Within r²SCAN+rVV10, Sb2Te3 (space group R-3m) (tetradymite structure, in tension along [0001], other stresses relaxed) is found to have an interatomic distance of the most elongated Sb-Te neighbor pair at 10% strain in tension of 3.182 angstrom, an interatomic distance of the most elongated Sb-Te neighbor pair at 12.5% strain in tension of 3.183 angstrom and an interatomic distance of the most elongated Sb-Te neighbor pair at 15% strain in tension of 3.182 angstrom.